Ni₃ScSi₂ (C2/m) by r2SCAN -> states at the Fermi level per eV per atom of its element (Sc 3d) 0.61, states at the Fermi level per eV per atom of its element (Ni 3d) 0.50, states at the Fermi level per eV per atom of its element (Si 3p) 0.33
Ni14IrZn (Amm2) by r2SCAN -> states at the Fermi level per eV per atom of its element (Ni 3d) 1.12, states at the Fermi level per eV per atom of its element (Ir 5d) 0.87, states at the Fermi level per eV per atom of its element (Zn 3d) 0.023
Y2PdPtIn4 (Amm2) by r2SCAN -> states at the Fermi level per eV per atom of its element (Y 4d) 0.69, states at the Fermi level per eV per atom of its element (Pd 4d) 0.12, states at the Fermi level per eV per atom of its element (Pt 5d) 0.15, states at the Fermi level per eV per atom of its element (In 5s) 0.027, states at the Fermi level per eV per atom of its element (In 5p) 0.27
Au₁₄AgMg (P4/mmm) by r2SCAN -> states at the Fermi level per eV per atom of its element (Ag 4d) 0.039, states at the Fermi level per eV per atom of its element (Au 5d) 0.085
V3CrGa2C2 (P3m1) by r2SCAN -> states at the Fermi level per eV per atom of its element (V 3d) 0.99, states at the Fermi level per eV per atom of its element (Cr 3d) 1.08, states at the Fermi level per eV per atom of its element (Ga 4s) 0.011, states at the Fermi level per eV per atom of its element (Ga 4p) 0.12, states at the Fermi level per eV per atom of its element (C 2p) 0.061
Au3Bi (R-3m) by r2SCAN -> states at the Fermi level per eV per atom of its element (Au 5d) 0.088, states at the Fermi level per eV per atom of its element (Bi 6s) 0.012, states at the Fermi level per eV per atom of its element (Bi 6p) 0.69
Zr2V3Ge4 (P21/c) by r2SCAN -> states at the Fermi level per eV per atom of its element (Zr 4d) 0.41, states at the Fermi level per eV per atom of its element (V 3d) 1.03, states at the Fermi level per eV per atom of its element (Ge 4s) 0.005, states at the Fermi level per eV per atom of its element (Ge 4p) 0.077
Ni₉VZr₂ (P4/mmm) by r2SCAN -> states at the Fermi level per eV per atom of its element (Zr 4d) 0.092, states at the Fermi level per eV per atom of its element (V 3d) 1.77, states at the Fermi level per eV per atom of its element (Ni 3d) 0.19
plutonium disulfide (PuS₂) (P4/nmm) by r2SCAN -> states at the Fermi level per eV per atom of its element (Pu 6d) 0.028, states at the Fermi level per eV per atom of its element (Pu 5f) 0.53, states at the Fermi level per eV per atom of its element (S 3p) 0.21
CaCu2Zn2 (I4/mmm) by r2SCAN -> states at the Fermi level per eV per atom of its element (Ca 3d) 0.54, states at the Fermi level per eV per atom of its element (Cu 3d) 0.082, states at the Fermi level per eV per atom of its element (Zn 3d) 0.007
Zn₂Ni₂Nb (Cmmm) by r2SCAN -> states at the Fermi level per eV per atom of its element (Nb 4d) 0.84, states at the Fermi level per eV per atom of its element (Ni 3d) 0.63, states at the Fermi level per eV per atom of its element (Zn 3d) 0.006
SnPd₆Cr (P4/mmm) by r2SCAN -> states at the Fermi level per eV per atom of its element (Cr 3d) 1.72, states at the Fermi level per eV per atom of its element (Pd 4d) 0.75, states at the Fermi level per eV per atom of its element (Sn 5s) 0.079, states at the Fermi level per eV per atom of its element (Sn 5p) 0.29
Sn₄PtNi₃La₂ (P4̄m2) by r2SCAN -> states at the Fermi level per eV per atom of its element (La 5d) 0.79, states at the Fermi level per eV per atom of its element (La 4f) 0.093, states at the Fermi level per eV per atom of its element (Ni 3d) 0.62, states at the Fermi level per eV per atom of its element (Pt 5d) 0.40, states at the Fermi level per eV per atom of its element (Sn 5s) 0.038, states at the Fermi level per eV per atom of its element (Sn 5p) 0.39
Mg5In6Sn (Immm) by r2SCAN -> states at the Fermi level per eV per atom of its element (In 5s) 0.11, states at the Fermi level per eV per atom of its element (In 5p) 0.39, states at the Fermi level per eV per atom of its element (Sn 5s) 0.098, states at the Fermi level per eV per atom of its element (Sn 5p) 0.42
Al₂Fe₉Ta (P4/mmm) by r2SCAN -> states at the Fermi level per eV per atom of its element (Ta 5d) 0.25, states at the Fermi level per eV per atom of its element (Fe 3d) 0.37, states at the Fermi level per eV per atom of its element (Al 3p) 0.26
Pt₃Y₄ (R3̄) by r2SCAN -> states at the Fermi level per eV per atom of its element (Y 4d) 0.73, states at the Fermi level per eV per atom of its element (Pt 5d) 0.11
GaCu₂La₂ (Cmmm) by r2SCAN -> states at the Fermi level per eV per atom of its element (La 5d) 0.88, states at the Fermi level per eV per atom of its element (La 4f) 0.12, states at the Fermi level per eV per atom of its element (Cu 3d) 0.076, states at the Fermi level per eV per atom of its element (Ga 4s) 0.037, states at the Fermi level per eV per atom of its element (Ga 4p) 0.61
SnCo₃La₂ (R3̄m) by r2SCAN -> states at the Fermi level per eV per atom of its element (La 5d) 0.68, states at the Fermi level per eV per atom of its element (La 4f) 0.088, states at the Fermi level per eV per atom of its element (Co 3d) 0.63, states at the Fermi level per eV per atom of its element (Sn 5s) 0.022, states at the Fermi level per eV per atom of its element (Sn 5p) 0.37
SnAg₃Mg₄ (R3̄m) by r2SCAN -> states at the Fermi level per eV per atom of its element (Ag 4d) 0.027, states at the Fermi level per eV per atom of its element (Sn 5s) 0.064, states at the Fermi level per eV per atom of its element (Sn 5p) 0.34
RhZr₃ (Cmcm) by r2SCAN -> states at the Fermi level per eV per atom of its element (Zr 4d) 1.00, states at the Fermi level per eV per atom of its element (Rh 4d) 0.31
Sn₂Ga₂Au₇Ca (Cmmm) by r2SCAN -> states at the Fermi level per eV per atom of its element (Ca 3d) 0.27, states at the Fermi level per eV per atom of its element (Au 5d) 0.065, states at the Fermi level per eV per atom of its element (Ga 4s) 0.088, states at the Fermi level per eV per atom of its element (Ga 4p) 0.27, states at the Fermi level per eV per atom of its element (Sn 5s) 0.10, states at the Fermi level per eV per atom of its element (Sn 5p) 0.36
MoAs₄ (C2/c) by r2SCAN -> states at the Fermi level per eV per atom of its element (Mo 4d) 0.40, states at the Fermi level per eV per atom of its element (As 4s) 0.016, states at the Fermi level per eV per atom of its element (As 4p) 0.053
Na2MnTe3 (C2/m) by r2SCAN+rVV10 -> states at the Fermi level per eV per atom of its element (Mn 3d) 0.13, states at the Fermi level per eV per atom of its element (Te 5s) 0.008, states at the Fermi level per eV per atom of its element (Te 5p) 0.34
Rh₄Mg₇Ca₃ (C2/m) by r2SCAN -> states at the Fermi level per eV per atom of its element (Ca 3d) 0.25, states at the Fermi level per eV per atom of its element (Rh 4d) 0.31